Calculated properties

At the DFT-PBEsol level, a sheet of NbS2 (bilayer, 180° twist, S on top of Nb) shows a density of states within about 0.2 eV of the Fermi level of 0.844 states/eV per atom.
According to DFT (LDA), a sheet of TaS2 has a density of states within about 0.2 eV of the Fermi level of 0.730 states/eV per atom.
According to DFT (LDA), a sheet of SSeTa has a density of states within about 0.2 eV of the Fermi level of 0.809 states/eV per atom.
According to PW91, a sheet of BiBrInP (bilayer, 180° twist, Bi on top of P) (remark: doubtful) has a density of states within about 0.2 eV of the Fermi level of 0.202 states/eV per atom.
At the LDA (VWN) level, a sheet of Cl2InY (bilayer, 180° twist, Cl on top of In) shows a density of states within about 0.2 eV of the Fermi level of 0.997 states/eV per atom.
According to rev-vdW-DF2, a sheet of CrIP (bilayer, 180° twist, P on top of Cr) has a density of states within about 0.2 eV of the Fermi level of 0.607 states/eV per atom, a spin polarisation near the Fermi level of 98.37 %, a largest spin moment on one atom of 2.365 μB and a binding energy of the two layers of 0.463 J/m².
According to PBE+D3(BJ), a sheet of S2V (bilayer, 0° twist, S atop S) has a density of states within about 0.2 eV of the Fermi level of 0.397 states/eV per atom, a spin polarisation near the Fermi level of -22.03 %, a largest spin moment on one atom of 0.801 μB and a binding energy of the two layers of 0.381 J/m².
At the PBE+D3(BJ) level, a sheet of NbNI (two layers, turned 180°, I over I) shows a density of states within about 0.2 eV of the Fermi level of 0.559 states/eV per atom and a binding energy of the two layers of 0.401 J/m².
At the LDA (VWN) level, a sheet of Te2V (bilayer, parallel stacking, Te over V) shows a density of states within about 0.2 eV of the Fermi level of 0.898 states/eV per atom, a spin polarisation near the Fermi level of -2.34 % and a largest spin moment on one atom of 0.108 μB.
At the DFT (r2SCAN) level, a sheet of HfSeTe (bilayer, parallel stacking, Te over Hf) shows a density of states within about 0.2 eV of the Fermi level of 0.144 states/eV per atom.
At the PBE+D3(BJ) level, a sheet of Ce2TeI2 (two layers, parallel, I over Ce) shows a density of states within about 0.2 eV of the Fermi level of 2.598 states/eV per atom, a spin polarisation near the Fermi level of 80.93 %, a largest spin moment on one atom of 1.036 μB and a binding energy of the two layers of 0.261 J/m².
According to DFT (LDA), a sheet of Pt2STe has a density of states within about 0.2 eV of the Fermi level of 0.579 states/eV per atom.